Simulation summary

We ran HSE06 on Alᵢ in diamond cubic Si (Fd-3m, #227) (charge +2, spin 1/2, about Td symmetry, nucleus: Si with 4 Si at 2.35 to 2.36 Å, 4.54 Å from the atom with the most spin, mean of 12 alike) and found that its integrated spin magnetization in the atom's Voronoi volume is 0.009 electrons and its N_p↑ − N_p↓ in the atom's PAW sphere is 0.003 electrons.